DFT results

- W(110), with half a layer of O in threefold hollows (2×1), reaction Ru(EtCp)2 → C14H17Ru* + H* (by C-H scission, on the surface's metal atoms; Ru(EtCp)2 = bis(ethylcyclopentadienyl)ruthenium) at a full inhibitor layer of (dimethylamino)trimethylsilane (bound by SiMe3(NMe2) → SiC3H9* + C2H6N*; 1.2 per nm²), 1.70 nm² cell, gas at 10 Pa: transition-state theory on r2SCAN+rVV10 (remark: not checked against measurements; assumes that the H is carried off; with estimated vibrations) common logarithm of the net per-site reaction rate in s⁻¹ at 150 °C, competition from other reactions ignored -4.5, common logarithm of the net per-site reaction rate in s⁻¹ at 250 °C, competition from other reactions ignored -3.8, common logarithm of the net per-site reaction rate in s⁻¹ at 350 °C, competition from other reactions ignored -3.3
- OH-terminated amorphous SiO₂ (4.1 OH nm⁻²), reaction O-H* + Ru(tmm)(CO)3 → O-Ru(CO)3(tmm·H)* (Ru(tmm)(CO)3 = tricarbonyl(trimethylenemethane)ruthenium) at a full inhibitor layer of (dimethylamino)dimethyl(3,3,3-trifluoropropyl)silane (bound by SiMe2(C2H4CF3)(NMe2) + H* → SiC5H10F3* + C2H7N; 2.1 per nm²), 1.45 nm² supercell, gas pressure 10 Pa: transition-state theory on ωB97M-V//r2SCAN+rVV10 (remark: not checked against measurements; from a constrained structure, not a true saddle; one patch of a glass that a learned potential made; the product can fall back, so it assumes a further step that takes 1 s; the slab has a lower form; with estimated vibrations) common logarithm of the net per-site reaction rate in s⁻¹ at 150 °C, competition from other reactions ignored -13.8, common logarithm of the net per-site reaction rate in s⁻¹ at 250 °C, competition from other reactions ignored -13.9, common logarithm of the net per-site reaction rate in s⁻¹ at 350 °C, competition from other reactions ignored -14.0
- clean (100) surface of TiN, reaction [C2H5O]* + Mo(cht)(CO)3 → [C2H5O]Mo(cht)(CO)2* + CO (Mo(cht)(CO)3 = tricarbonyl(cycloheptatriene)molybdenum) at a full inhibitor layer of ethanol (bound by EtOH → C2H5O* + ½ H2; 6.7 per nm²), 1.78 nm² of surface per supercell: rev-vdW-DF2//r2SCAN+rVV10 (remark: not checked against measurements; from a constrained structure, not a true saddle; its electronic state is in doubt) activation barrier relative to the adsorbed state 5.04 eV
- aminated monoclinic HfO2(001), with 3.8 bridging NH2 and 3.8 bridging OH per nm², reaction O-H* + MoO2Cl2 → O-MoO2Cl* + HCl at a full inhibitor layer of aniline (bound by aniline + NH2* → C6H6N* + NH3; 3.8 per nm²), less one molecule per cell,, 1.06 nm² cell: rev-vdW-DF2//r2SCAN+rVV10 (remark: not checked against measurements; from a constrained structure, not a true saddle; the slab has a lower form; the true top may be higher) ΔE‡ relative to the separated reactants 0.06 eV, activation barrier relative to the adsorbed state 1.20 eV, TS energy on the inhibited surface relative to that on the uninhibited surface, each at its best site 0.59 eV